Task: estimate the PBEsol result for Nb3 O8 Zr1 (space group I-42m) (+0.75% biaxial strain in the (110) plane).
Answer: lattice parameter c 10.19 Å